| crystal | space group | case | theory | result |
|---|---|---|---|---|
| intermetallic IrCo2NiAl4 | #47 | - | TPSS | density of states within about 0.4 eV of the Fermi level 0.383 states/eV per atom; spin polarisation near the Fermi level 18.80 %; largest spin moment on one atom 0.535 μB |
| Cr2SbTe | #187 | (11-20) surface plane, film thickness 4.0 Å | DFT (PBEsol) | density of states within about 0.2 eV of the Fermi level 0.591 states/eV per atom; spin polarisation near the Fermi level 10.85 %; largest spin moment on one atom 3.134 μB |
| half-Heusler PtHfGe | - | - | DFT (PBEsol) | volume 19.0 Å³ per atom |
| ordered Sc0.5Al0.5N | - | (11-20)-cut slab, t_film ≈ 9 Å, surface ∥ parent {110}_cubic, outermost Al → In | PW91 | ionization energy 3.60 eV |